Q: What does a fit to the RPA's screening (on r2SCAN's bands) give for clinopyroxene CaZnGe2O6 [C2/c]?
A: The inverse screening length μ is 1.42 Å⁻¹.

Task: estimate the a fit to the RPA's screening (on r2SCAN's bands) result for rhombohedral perovskite CsGeCl3.
Answer: inverse screening length μ 1.17 Å⁻¹

Q: What does a fit to the RPA's screening (on r2SCAN's bands) give for chalcopyrite CuAlS2?
A: The inverse screening length μ is 1.29 Å⁻¹.

Task: estimate the a fit to the RPA's screening (on r2SCAN's bands) result for rhombohedral KNa4Cl5 [R-3m].
Answer: inverse screening length μ 1.26 Å⁻¹

Q: What does a fit to the RPA's screening (on r2SCAN's bands) give for defect chalcopyrite HgAl2Se4 [I-4]?
A: The inverse screening length μ is 1.19 Å⁻¹.

Q: What does a fit to the RPA's screening (on r2SCAN's bands) give for orthorhombic Ca2(PO4)I [Pbcm]?
A: The inverse screening length μ is 1.38 Å⁻¹.

Q: What does a fit to the RPA's screening (on r2SCAN's bands) give for cubic Ca26MgO27 [Fm-3m]?
A: The inverse screening length μ is 1.41 Å⁻¹.

Q: What does a fit to the RPA's screening (on r2SCAN's bands) give for PbMg2I6 [P-3m1]?
A: The inverse screening length μ is 1.15 Å⁻¹.